Relaxed structures from a DFT study of these cases:
- the reaction Zr* + PMe3(g) → Zr(PMe3)* at a top Zr atom (originally bonded to 6 F) on amorphous ZrF4
- the reaction Zr(PMe3)* + 4 F* → Zr vacancy + ZrF4(PMe3)(g) at a top Zr atom (originally bonded to 6 F) on amorphous ZrF4
- the reaction Zr* + 4 F* → Zr vacancy + ZrF4(g) at a top Zr atom (originally bonded to 6 F) on amorphous ZrF4
- the reaction Zr* + 4 F* + PMe3(g) → Zr vacancy + ZrF4(PMe3)(g) at a top Zr atom (originally bonded to 6 F) on amorphous ZrF4
- a top Zr atom (originally bonded to 6 F) carrying 1 PMe3 on amorphous ZrF4

They can include metastable forms and reference structures, such as a clean host or a free molecule. Learned potentials proposed many of the starting structures, and made any amorphous part.

A slab (C3F84H9PZr21), relaxed in r2SCAN+rVV10 with the first 29 atoms held:
118
Lattice="11.8 0 0 0 11.8 0 0 0 32.5" pbc="T T F"
F 5.17 3.667 6
F 0.532 4.225 6.299
F 5.885 0.834 6.603
F 3.021 1.759 6.646
F 0.841 9.251 6.901
F 9.832 0.775 7.142
Zr 4.769 2.257 7.186
F 8.232 7.753 7.41
F 10.081 3.403 7.685
F 5.358 6.38 7.696
F 0.776 6.566 7.722
Zr 11.765 4.638 8.037
F 10.121 5.927 7.964
F 6.467 2.883 8.49
F 3.026 7.664 8.563
Zr 1.106 8.451 8.568
F 0.235 2.608 8.72
F 3.941 3.478 8.74
F 10.767 8.273 8.673
F 2.725 10.107 8.707
Zr 10.246 1.605 8.767
F 4.37 0.72 8.857
F 1.751 4.505 8.991
F 11.655 0.06 9.06
Zr 8.93 7.241 9.077
F 4.989 9.115 9.229
Zr 4.928 7.051 9.395
F 8.822 0.213 9.552
F 8.221 5.291 9.582
F 6.933 7.46 9.738
F 8.898 2.819 9.785
F 8.557 9.289 9.777
Zr 4.131 10.894 9.963
F 11.141 4.892 10.095
F 5.77 5.201 10.096
F 3.421 5.903 10.111
F 0.643 9.712 10.077
F 6.311 10.947 10.059
F 0.781 7.12 10.247
Zr 7.022 3.53 10.335
Zr 3.113 3.911 10.607
F 2.262 11.649 10.566
F 2.139 2.291 10.663
F 10.879 1.412 10.859
F 5.005 3.035 10.919
F 9.984 7.083 10.887
F 7.038 1.682 11.027
Zr 8.121 10.826 11.078
Zr 0.303 11.563 11.107
F 10.283 10.61 11.165
F 3.544 9.51 11.373
F 1.431 4.78 11.482
F 4.95 7.453 11.489
F 4.49 0.224 11.643
Zr 11.634 6.087 11.785
F 7.701 4.144 12.12
F 2.408 7.263 12.271
F 8.878 0.398 12.371
F 3.902 4.704 12.386
F 8.311 9.245 12.352
F 10.064 5.053 12.538
F 0.767 10.166 12.504
F 6.59 11.023 12.523
F 0.828 0.954 12.654
F 11.587 7.866 12.81
F 8.123 6.713 13.06
Zr 3.879 8.212 13.111
F 2.378 3.052 13.436
F 0.515 5.524 13.602
F 6.002 8.334 13.579
Zr 5.246 0.331 13.72
F 5.031 2.4 13.66
F 4.368 10.167 13.655
F 3.214 0.623 13.936
F 9.095 2.742 13.901
F 10.551 10.895 13.935
F 6.174 4.753 13.952
Zr 8.331 4.826 14.112
F 7.136 1.106 14.179
F 4.19 6.578 14.193
F 2.221 8.8 14.291
Zr 4.119 4.176 14.448
Zr 7.898 8.415 14.379
Zr 0.146 9.382 14.446
Zr 9.199 0.696 14.478
F 9.921 8.517 14.603
F 8.198 10.58 14.559
F 11.142 1.37 14.684
Zr 1.511 1.548 14.721
F 1.178 11.193 14.736
F 10.178 5.293 15.042
F 2.419 5.142 15.187
F 0.597 3.381 15.312
F 7.974 6.569 15.355
F 0.309 7.412 15.35
F 5.258 11.707 15.545
F 3.275 2.646 15.572
F 7.889 3.987 15.739
Zr 0.401 5.381 15.733
F 7.014 8.825 15.997
F 4.827 4.654 16.141
F 8.975 0.761 16.331
F 11.624 9.724 16.281
F 1.468 1.162 16.563
H 4.022 7.032 16.723
H 2.933 8.442 16.714
C 3.292 7.598 17.302
F 11.373 4.859 17.372
P 1.902 6.515 17.736
H 3.352 4.651 18.179
H 3.776 7.983 18.202
H 0.451 8.354 18.288
C 2.627 5.213 18.769
C 0.848 7.498 18.836
H 1.838 4.539 19.104
H 0.015 6.88 19.174
H 3.129 5.644 19.636
H 1.414 7.852 19.699

A slab (C3F84H9PZr21), relaxed in r2SCAN+rVV10 with the first 29 atoms held:
118
Lattice="11.8 0 0 0 11.8 0 0 0 32.5" pbc="T T F"
F 5.17 3.667 6
F 0.532 4.225 6.299
F 5.885 0.834 6.603
F 3.021 1.759 6.646
F 0.841 9.251 6.901
F 9.832 0.775 7.142
Zr 4.769 2.257 7.186
F 8.232 7.753 7.41
F 10.081 3.403 7.685
F 5.358 6.38 7.696
F 0.776 6.566 7.722
Zr 11.765 4.638 8.037
F 10.121 5.927 7.964
F 6.467 2.883 8.49
F 3.026 7.664 8.563
Zr 1.106 8.451 8.568
F 0.235 2.608 8.72
F 3.941 3.478 8.74
F 10.767 8.273 8.673
F 2.725 10.107 8.707
Zr 10.246 1.605 8.767
F 4.37 0.72 8.857
F 1.751 4.505 8.991
F 11.655 0.06 9.06
Zr 8.93 7.241 9.077
F 4.989 9.115 9.229
Zr 4.928 7.051 9.395
F 8.822 0.213 9.552
F 8.221 5.291 9.582
F 6.933 7.461 9.739
F 8.558 9.293 9.75
F 8.897 2.817 9.782
Zr 4.126 10.893 9.963
F 6.307 10.952 10.041
F 11.143 4.891 10.104
F 5.771 5.202 10.1
F 3.422 5.904 10.116
F 0.644 9.709 10.08
F 0.79 7.116 10.245
Zr 7.021 3.529 10.331
Zr 3.117 3.911 10.609
F 2.254 11.652 10.565
F 2.138 2.294 10.674
F 10.878 1.414 10.859
F 5.008 3.032 10.913
F 9.986 7.073 10.887
F 7.033 1.682 11.021
Zr 8.112 10.818 11.059
Zr 0.298 11.562 11.112
F 10.281 10.603 11.157
F 3.545 9.512 11.377
F 1.436 4.784 11.488
F 4.954 7.461 11.491
F 4.483 0.234 11.634
Zr 11.648 6.095 11.788
F 7.736 4.133 12.105
F 8.872 0.407 12.338
F 2.418 7.253 12.281
F 8.287 9.222 12.307
F 3.907 4.68 12.39
F 0.79 10.175 12.507
F 6.584 11.025 12.5
F 10.066 5.076 12.586
F 0.804 0.955 12.67
F 11.615 7.877 12.775
F 8.099 6.702 13.041
Zr 3.881 8.209 13.125
F 2.334 3.048 13.45
F 0.522 5.534 13.613
F 6.002 8.346 13.599
F 4.377 10.176 13.65
Zr 5.245 0.337 13.706
F 5.023 2.406 13.656
F 3.21 0.627 13.94
F 9.102 2.745 13.908
F 6.228 4.744 13.943
F 10.566 10.927 13.876
F 7.144 1.112 14.14
Zr 8.349 4.833 14.091
F 4.224 6.564 14.183
F 2.231 8.806 14.293
Zr 9.205 0.681 14.43
Zr 7.91 8.419 14.352
Zr 0.159 9.395 14.447
Zr 4.128 4.18 14.468
F 9.928 8.525 14.513
F 8.201 10.569 14.49
F 11.13 1.389 14.723
Zr 1.51 1.558 14.732
F 1.184 11.208 14.759
F 10.215 5.265 15.108
F 2.446 5.151 15.165
F 8.038 6.569 15.342
F 0.282 7.447 15.317
F 0.603 3.406 15.38
F 5.284 11.732 15.534
F 3.263 2.637 15.573
Zr 0.448 5.426 15.746
F 7.939 4.013 15.758
F 7.112 8.827 16.011
F 4.912 4.577 16.129
F 11.487 9.79 16.23
F 8.919 0.659 16.282
F 1.411 1.205 16.589
H 9.367 2.853 17.103
F 1.335 6.136 17.283
H 10.91 2.092 17.551
H 8.815 5.598 17.646
C 10.161 2.828 17.845
P 10.915 4.462 17.953
C 9.569 5.582 18.433
H 9.953 6.593 18.578
H 9.731 2.54 18.807
H 1.031 3.68 19.178
C 0.219 4.377 19.389
H 9.108 5.239 19.362
H 0.651 5.359 19.577
H 11.47 4.033 20.267

A slab (C3F84H9PZr21), relaxed in r2SCAN+rVV10 with the first 29 atoms held:
118
Lattice="11.8 0 0 0 11.8 0 0 0 32.5" pbc="T T F"
F 5.17 3.667 6
F 0.532 4.225 6.299
F 5.885 0.834 6.603
F 3.021 1.759 6.646
F 0.841 9.251 6.901
F 9.832 0.775 7.142
Zr 4.769 2.257 7.186
F 8.232 7.753 7.41
F 10.081 3.403 7.685
F 5.358 6.38 7.696
F 0.776 6.566 7.722
Zr 11.765 4.638 8.037
F 10.121 5.927 7.964
F 6.467 2.883 8.49
F 3.026 7.664 8.563
Zr 1.106 8.451 8.568
F 0.235 2.608 8.72
F 3.941 3.478 8.74
F 10.767 8.273 8.673
F 2.725 10.107 8.707
Zr 10.246 1.605 8.767
F 4.37 0.72 8.857
F 1.751 4.505 8.991
F 11.655 0.06 9.06
Zr 8.93 7.241 9.077
F 4.989 9.115 9.229
Zr 4.928 7.051 9.395
F 8.822 0.213 9.552
F 8.221 5.291 9.582
F 6.935 7.458 9.732
F 8.894 2.817 9.778
F 8.557 9.288 9.772
Zr 4.133 10.894 9.964
F 11.133 4.895 10.104
F 5.771 5.197 10.096
F 3.423 5.902 10.109
F 0.647 9.711 10.078
F 6.314 10.944 10.054
Zr 7.016 3.523 10.329
F 0.788 7.124 10.254
Zr 3.114 3.912 10.619
F 2.264 11.651 10.567
F 2.132 2.296 10.65
F 10.877 1.414 10.857
F 5.005 3.027 10.921
F 9.982 7.092 10.896
F 7.04 1.673 11.022
Zr 8.123 10.826 11.074
Zr 0.305 11.565 11.106
F 10.29 10.608 11.155
F 3.56 9.513 11.377
F 1.43 4.796 11.489
F 4.979 7.46 11.484
F 4.496 0.234 11.637
Zr 11.63 6.097 11.782
F 7.728 4.109 12.107
F 2.451 7.263 12.292
F 8.343 9.235 12.343
F 8.896 0.385 12.374
F 3.931 4.725 12.372
F 0.786 10.182 12.505
F 6.608 11.034 12.515
F 10.051 5.092 12.593
F 0.82 0.964 12.653
F 11.627 7.882 12.809
F 8.08 6.679 13.039
Zr 3.924 8.219 13.119
F 2.399 3.069 13.384
F 0.485 5.56 13.603
F 6.047 8.359 13.577
F 4.413 10.186 13.643
Zr 5.245 0.351 13.717
F 5.028 2.42 13.7
F 3.21 0.636 13.94
F 9.082 2.706 13.9
F 6.208 4.751 13.931
F 10.559 10.834 13.943
Zr 8.308 4.755 14.102
F 7.148 1.083 14.181
F 4.261 6.587 14.195
Zr 7.957 8.369 14.341
F 2.29 8.859 14.271
Zr 9.202 0.643 14.482
Zr 4.078 4.216 14.456
Zr 0.214 9.371 14.456
F 9.984 8.431 14.612
F 8.214 10.527 14.563
F 11.117 1.319 14.679
Zr 1.498 1.577 14.702
F 1.181 11.195 14.753
F 0.503 3.391 15.122
F 10.207 5.023 15.146
F 2.411 5.252 15.139
F 8.124 6.503 15.331
F 0.556 7.402 15.376
F 5.256 11.739 15.544
F 3.185 2.692 15.56
F 7.861 3.939 15.75
Zr 0.368 5.37 15.722
F 7.102 8.719 15.991
F 4.872 4.592 16.118
F 8.971 0.724 16.338
F 11.61 9.686 16.282
F 1.368 1.225 16.544
F 1.121 4.7 17.347
H 8.575 7.285 17.432
H 9.806 8.57 17.394
P 10.782 6.42 17.899
C 9.471 7.671 17.911
H 9.245 4.585 18.155
H 0.619 8.029 18.614
C 10.049 5 18.765
H 10.808 4.233 18.919
H 9.234 7.929 18.946
C 0.222 7.105 19.038
H 1.034 6.394 19.176
H 9.641 5.307 19.73
H 11.563 7.331 20.003
